compound	symmetry	theory	remark	energy of mixing from Ba2ZrTiO6 and Sr2ZrTiO6 in the P4/mmm structure [meV/atom]
BaSrZrTiO₆	Pmmm	DFT-PBE	doubtful: it includes the strain energy of another functional's geometry	2.230